DFT results

PBEsol run on perovskite SrTiO3, stress-free, space group R3c, pseudocubic axes a ≤ b ≤ c (remark: not checked against measurements; functionals disagree on whether it's polar; its symmetry isn't settled; omits the quantum motion that keeps real SrTiO3 non-polar) finished: mean polar displacement of Ti along a = 0.050 Å, mean polar displacement of Ti along b = 0.050 Å, mean polar displacement of Ti along c = 0.052 Å
RPBE//rev-vdW-DF2 run on SiH2Br2 adsorbed on Si/Ti-terminated C54-TiSi2(131) (axes a < b < c) (remark: the same calculation in rev-vdW-DF2 missed its lab check on binding energies; an adsorbate has partly split; some starts fell apart, so it may be short-lived) finished: harmonic free energy of adsorption at 10 Pa (200 °C) = 0.48 eV, harmonic free energy of adsorption at 10 Pa (300 °C) = 0.74 eV, harmonic free energy of adsorption at 10 Pa (400 °C) = 1.00 eV
r2SCAN on r2SCAN+rVV10 geometries run on freestanding (-101)-oriented monoclinic ZrO2 (P21/c) thin film with a thickness of 8 cation layers, 3 × (O → NH) per face per cell, cell area 35 Å² (remark: not checked against measurements; sensitive to the arrangement of H) finished: magnitude of the difference between its faces' vacuum levels = 0.00 eV
PBEsol ΔSCF on r2SCAN+rVV10 geometries run on clean W(110), surface W atom (bonded to 10 W, and to C of the adsorbate; level with the adsorbate-free surface's top heavy atom; one of 2 alike) beside reacted AlMe3 (split into CH3Al (on W) and 2 × CH3 (on W)), adsorbed at an areal density of 0.88/nm² (remark: its lab check passed, but had no case like this; other products may be lower) finished: core-level W 4f7/2 binding energy (from the Fermi level, calibrated to one measured line) = 31.22 eV, core-level W 4f7/2 binding-energy shift (relative to the substrate's own line) = -0.17 eV
LAK on r2SCAN geometries run on amorphous In-Ga-Zn-O (In:Ga:Zn = 3:2:1), In atom (bonded to 6 O; 3.99 Å from the defect) at an O vacancy holding two H (charge 0; as two H on metals; the missing O was bonded to 2 In and 1 Zn; nearest metals In at 2.0 Å, Zn at 2.3 Å, In at 2.4 Å, Ga at 2.8 Å and Ga at 3.4 Å) (remark: such values missed their lab check, which had only other elements; a learned potential made the glass) finished: quadrupole coupling C_Q of ¹¹⁵In = 271 MHz
HSE06 run on alpha-quartz SiO2 (P3221), Hf on Si's site next to a vacancy of O, charge +1, spin 1/2, about C1 symmetry, nucleus: O with 1 Si at 1.62 Å and 1 Hf at 1.88 Å, 4.02 Å from the atom with the most spin (remark: this charge is never the stable one) finished: principal ¹⁷O hyperfine value (smallest in size) = -2.65 MHz, principal ¹⁷O hyperfine value (middle in size) = -3.24 MHz, principal ¹⁷O hyperfine value (largest in size) = -4.43 MHz, core-polarization part of the isotropic ¹⁷O hyperfine coupling = -0.39 MHz
RPBE//rev-vdW-DF2 run on Mo(NH3)(CO)4* dissociation to Mo(NH3)(CO)3* + CO* on β-Mo2N(001) (Mo/N termination) (remark: this method puts whole depositions too far uphill) finished: reaction energy (each species adsorbed separately) = 0.11 eV
HSE06 run on anatase titanium dioxide (I41/amd), Ge incorporated on the Ti sublattice (Ge_Ti), global-minimum configuration found for each charge state (remark: not checked against measurements) finished: change in formation energy at a hydrostatic volume change of -1.5% (charge 0) = -44 meV, change in formation energy at a hydrostatic volume change of +1.5% (charge 0) = 41 meV, change in formation energy at -2% biaxial strain in the (001) plane (charge 0) = -81 meV, change in formation energy at +2% biaxial strain in the (001) plane (charge 0) = 63 meV, change in formation energy at -1% strain under uniaxial stress along [100] in the most favourable orientation (charge 0) = -15 meV, change in formation energy at +1% strain under uniaxial stress along [100] in the most favourable orientation (charge 0) = 14 meV
scalar-relativistic PBE0 run on Cu + Pd system (two neutral atoms in free space), lowest state found, impact parameter b = 0, vs. Ecm (remark: not checked against measurements) finished: distance of closest approach (at 1 eV) = 1.824 Å, distance of closest approach (at 3 eV) = 1.715 Å, distance of closest approach (at 10 eV) = 1.531 Å, distance of closest approach (at 30 eV) = 1.319 Å, distance of closest approach (at 100 eV) = 1.063 Å, distance of closest approach (at 300 eV) = 0.830 Å
r2SCAN+rVV10 run on tetragonal (P4mm) BaTiO3(001) sandwiched between SrO-terminated SrRuO3(001) electrodes under short-circuit conditions, 17 cation planes thick, ending in TiO2, cubic perovskite SrRuO3 strained to fit the film, abrupt single-domain model, with Hf in place of all the outermost cations at its top interface, polarized toward the top interface (remark: not checked against measurements) finished: out-of-plane polarization in the film's middle as a share of the bulk's = 68 %
r2SCAN on r2SCAN+rVV10 geometries run on glassy phosphosilicate network of composition Si32P4O74 with 0.125 P atoms per Si, reaction P-O + NH3 → P-NH2 + H-O of one molecule with one P-O bond, for one 1.56 Å bond taken as typical, with O (linking 1 P and 1 Si at 143°) displaced from the attacked P (4-fold coordinated by O) (remark: the same calculation in r2SCAN+rVV10 missed its lab check on reaction energies; the glass is a bond-switching model) finished: reaction energy (from the free gas and the empty glass, negative if favourable) = 0.21 eV
r2SCAN run on ordered Sc0.125Al0.875N (Cm), Si interstitial (Si_i), ordered alloy (remark: the spin is unsure; a lower state may be missing; the guest may have taken a host atom's site) finished: unpaired electrons (charge +4) = 0.0, unpaired electrons (charge +3) = 1
HSE06 run on N_O defect in amorphous InGaZnO4, mean over 3 sites with 1 In + 2 Ga + 1 Zn around the replaced O (remark: a learned potential made the glass; not checked against measurements, and a related check on crystals missed) finished: transition level above valence band (+1/-1) = 1.55 eV
rev-vdW-DF2//r2SCAN+rVV10 run on otherwise hydrogen-terminated Si(110) surface, reaction SiH3Cl(g) → SiH3* + Cl* (dissociative adsorption) at two bonded surface atoms (bare Si and bare Si), 1.25 nm² surface cell (remark: not checked against measurements) finished: adsorption energy before reaction (negative if bound) = -0.39 eV, reaction energy (from the separated reactants to the product) = -2.21 eV
r2SCAN ΔSCF on r2SCAN+rVV10 geometries run on bare RuAl (110) substrate, C atom (bonded to 2 H and C, and to Ru of the surface) of intact adsorbed GaEt3, adsorbed at an areal density of 1.00/nm² (remark: not checked against measurements; partly dissociated, with a bond stretched by over 18%; at best metastable, as a reacted form is lower) finished: core-level C 1s binding-energy shift (relative to C bonded to 2 H, C and Ga in gaseous GaEt3, after adding the adsorbate-free surface's work function) = -0.95 eV, initial-state part of the C 1s shift (relative to C bonded to 2 H, C and Ga in gaseous GaEt3, after adding the adsorbate-free surface's work function) = 1.69 eV, final-state (screening) part of the C 1s shift (relative to C bonded to 2 H, C and Ga in gaseous GaEt3, after adding the adsorbate-free surface's work function) = -2.64 eV
harmonic transition-state theory on rev-vdW-DF2 run on splitting of CH3C(C)(CH3)NH2* into co-products CH3C(C)CH3* and NH2* on the (110) face of molybdenum (remark: this method missed its lab check on barriers) finished: log10 of the forward rate constant in s⁻¹ (200 °C) = 7.4, log10 of the forward rate constant in s⁻¹ (300 °C) = 8.4, log10 of the forward rate constant in s⁻¹ (400 °C) = 9.2, log10 of the backward rate constant in s⁻¹ (300 °C, per site at unit coverages) = 1.1
ωB97M-V//ωB97X-D3(BJ) run on reaction B2(OH)4(g) + e⁻ → B(OH)2⁺(g) + B(OH)2(g) + 2e⁻, parent molecule: tetrahydroxydiboron (remark: not checked against measurements) finished: thermochemical threshold energy at 0 K = 11.10 eV
HSE06 run on α-alumina (R-3c), P incorporated on the O sublattice (P_O), net spin moment: 0 μB for charge +7, 1 μB for charge +6 (remark: it has rearranged away from the named sites; one charge is never the lowest (negative U); the same atoms are lower as another defect; an unsure charge correction; such values missed their lab check) finished: emission width at 0 K (electron capture at charge +7) = 0.71 eV, emission width at 0 K (hole capture at charge +6) = 0.79 eV
ωB97M(2) with measured sublimation enthalpies and rev-vdW-DF2's formation energy of the solid run on the reaction MoCl5(g) + 2 SiCl4(g) + 13/2 H2(g) → MoSi2(s) + 13 HCl(g) (remark: the same calculation in ωB97M-V missed its lab check) finished: reaction enthalpy at 298 K = 3.81 eV
r2SCAN run on amorphous In-Al-Zn-O (In:Al:Zn = 3:1:2) (remark: a learned potential made the glass; not checked against measurements) finished: share of linked metal-oxygen polyhedra that share a corner = 78 %, share of linked metal-oxygen polyhedra that share an edge = 21 %, share of linked metal-oxygen polyhedra that share a face = 1 %
HSE06 run on RhPb2 (I4/mcm), r²SCAN geometry finished: ballistic conductance per area (across the (001) plane) = 0.417 ×10¹⁵ S/m², ballistic conductance per area (across the (100) plane) = 0.523 ×10¹⁵ S/m², ballistic conductance per area (across the (110) plane) = 0.512 ×10¹⁵ S/m², ballistic conductance per area (across the (101) plane) = 0.459 ×10¹⁵ S/m², ballistic conductance per area (across the (111) plane) = 0.466 ×10¹⁵ S/m²
r2SCAN+rVV10 run on Ti(OiPr)4 adsorbed on fluorinated β-Ga2O3(010), with 2.9 terminal F and 8.7 bridging F per nm², non-dissociative adsorption, θ = 0.49 nm⁻² (remark: the surface is metastable, as it has a lower form) finished: net Bader charge on the adsorbate = 0.27 e, vacuum level shift on adsorption = -1.33 eV
LDA on r2SCAN+rVV10 geometries run on a free-standing (010) film of 6 cation layers cut from monoclinic (P21/c) HfO2, with 2 × (O replaced by 2 F) on each face per 26 Å² cell (remark: not checked against measurements) finished: surface energy (mean of both faces, relative to the crystal and free HF and H2O at 0 K) = -1.1 J/m², energy relative to the bulk monoclinic (P21/c) phase and free HF and H2O at 0 K = -308.1 meV per cation, energy change from the bare film (per O replaced by 2 F, taking up HF and giving off H2O, negative if favorable) = -2.349 eV, magnitude of the difference between its faces' vacuum levels = 0.00 eV
spin-polarized r2SCAN+rVV10 on geometries relaxed without spin run on a shorted capacitor of tetragonal (P4mm) BaTiO3 (001) between Co-ended CoAl(001) electrodes, 17 cation planes thick, ending in BaO, CsCl-type CoAl strained to fit the film, abrupt single-domain model (remark: the same calculation in r2SCAN+rVV10 missed its lab check; sensitive to spin; carriers spilled into the film in r2SCAN+rVV10, so barriers and fields reflect a pinned band edge, not the interface; includes any change in the interface's bonding) finished: change in the electron barrier on polarization switching (pointing away from the electrode minus toward it) = 0.31 eV
r2SCAN run on amorphous In-Ga-Zn-O (In:Ga:Zn = 2:1:2), O atom (bonded to 1 In, 1 Ga and 2 Zn at 1.87 to 2.16 Å), quenched structure 2, no defects (remark: such values missed their lab check; a learned potential made the glass; the sign means little, as η is near 1) finished: quadrupole coupling C_Q of ¹⁷O = 2.53 MHz, field-gradient asymmetry η = 0.96
r2SCAN run on InP (indium phosphide) (F-43m), (111)[11-2] shear at a constant hydrostatic pressure of 8 GPa, other stress components relaxed, stress and strain relative to the hydrostatic state finished: stiffness of the softest long-wavelength acoustic wave (at 24.5% shear strain) = 5.2 GPa
PW6B95-D3(BJ)//ωB97X-D3(BJ) run on the gas-phase oxygen transfer Co(CO)2(NO) + N2O → CoO(CO)2(NO) + N2 (remark: the same calculation in ωB97M-V missed its lab check on transition metals' reaction enthalpies; spin-contaminated; a species has a lower, rearranged form) finished: reaction enthalpy at 298 K = -81.8 kJ/mol
DLPNO-CCSD(T)/CBS//B3LYP-D4 plus ωB97M-V/SMD solvation run on Si-Si bond cleavage in Si(SiH3)(OH)2-SiH3 (a cluster model of silicon) by F⁻ in aqueous solution, associative pathway, 3 additional explicit waters, etchant concentration 1 mol/L (remark: this method missed its lab check) finished: Gibbs energy barrier at 25 °C (largest rise from the reactants or any minimum reached first) = 50.5 kJ/mol, log10 of the Eyring rate per bond in s⁻¹ (25 °C, 1 mol/L of etchant) = 3.9
scalar-relativistic Hartree-Fock run on Cl + Sb system (two neutral atoms in free space), zero of energy at infinitely separated atoms, lowest electronic state obtained (remark: not checked against measurements) finished: interaction energy (0.25 Å apart) = 9090.1 eV, interaction energy (0.3 Å apart) = 6078.4 eV, interaction energy (0.35 Å apart) = 4137.8 eV, interaction energy (0.4 Å apart) = 2907.2 eV, interaction energy (0.45 Å apart) = 2112.5 eV, interaction energy (0.5 Å apart) = 1580.8 eV
HSE06 run on CaPdIn2 (Cmcm), r2SCAN structure, axes a < c < b finished: product ρλ of resistivity and mean free path (constant mean free path, along a) = 15.8 ×10⁻¹⁶ Ω m², product ρλ of resistivity and mean free path (constant mean free path, along b) = 20.5 ×10⁻¹⁶ Ω m², product ρλ of resistivity and mean free path (constant mean free path, along c) = 13.1 ×10⁻¹⁶ Ω m², product ρλ of resistivity and mean free path (constant mean free path, from the conductivity's mean over directions) = 15.9 ×10⁻¹⁶ Ω m²
ωB97M-V/C-PCM//B3LYP-D4 run on Hf(OH)3-NH2 + H2O2 reaction (aq, Hf–N cleavage, O–O retained, cluster model of oxidized Hf nitride surface), 3 additional explicit H₂O, etchant at 1 mol L⁻¹, path starting with binding of the new group at the metal center (remark: this method missed its lab check; the change with temperature is unreliable; the metal has fewer neighbors than in many solids, so may react far more easily than its film; the metal may hold too few waters; ωB97M-V's barriers on metals are below measured ones) finished: log10 of the Eyring rate per bond in s⁻¹ (80 °C, 1 mol/L of etchant) = 4.5
PBE0-D3(BJ)//ωB97X-D3(BJ) run on gaseous InMe2F, name: fluorodimethylindium (remark: not checked against measurements) finished: vertical ionization energy = 9.75 eV, adiabatic ionization energy = 8.96 eV, adiabatic electron affinity = 0.64 eV, anion vertical detachment energy = 1.51 eV